HSE06 hybrid DFT predicts that O vacancy with added F near the amorphous HfO<sub>2</sub>/amorphous In<sub>3</sub>GaZn<sub>2</sub>O<sub>8</sub> interface (distance from interface 1 into the amorphous HfO<sub>2</sub>: 0.8 Å) (remark: one site in one model; the defect moves or rebonds away from this site; a lower structure may be missing; not checked against measurements) has a binding energy of F relative to interstitial F at 5.7 Å into the amorphous HfO<sub>2</sub>, positive for bound, E<sub>F</sub> at the a-In<sub>3</sub>GaZn<sub>2</sub>O<sub>8</sub> VBM of 0.30 eV.